Simulation summary

formula	system	theory	remark	result
initially bare Al(110), then modified (added O: 4.4 per nm²)	recoil ejection of AlO from the surface, kick along the outward normal to the group AlO as a whole with ligands that it shared with its neighbours, which has 1 Al-Al, 3 Al-O and 1 O-Al bonds to the surface and whose Al lies 0.94 Å below the highest atom, 0.90 nm² cell at 0 K	RPBE on r2SCAN geometries	the same calculation in r2SCAN missed its lab check on differences between elements' cohesive energies	frozen-atom removal energy (to take neutral AlO far away with every atom frozen) 8.58 eV
(OH + H)/Si(100)-(2×1) (one pair per dimer, all OH on one side of the row, then OH → F at 3.4 nm⁻²)	recoil ejection of SiF from the surface, 1.18 nm² cell, 0 K, initial velocity along the outward normal given to the whole SiF unit, which is anchored by 3 Si-Si bonds and whose Si sits 1.51 Å below the top atom	r2SCAN+rVV10 on r2SCAN geometries	the same calculation in r2SCAN missed its lab check on differences between elements' cohesive energies	frozen-atom removal energy (to take neutral SiF far away with every atom frozen) 6.57 eV